Al(N(CH3)2)2Cl adsorbate on the (110) face of NiAl terminated by aluminum and nickel
functional: rev-vdW-DF2
closest Al(ads)–Ni(surf) contact: 2.36 Å
nearest-neighbor distance from adsorbate Al to surface Al: 2.90 Å
closest N(ads)–Al(surf) contact: 2.06 Å
adsorbate Al–N bond length: 1.98 Å
longest carbon-nitrogen bond length in the adsorbate: 1.49 Å
adsorbate Al–Cl bond length: 2.17 Å